Computed values

[DFT (r2SCAN)] orthorhombic BaSrTa2O7 in Immm: crystal density = 7.31 g cm⁻³, formation energy ΔEcp relative to the most competing phases = -12 meV atom⁻¹, E_coh = 6.93 eV/atom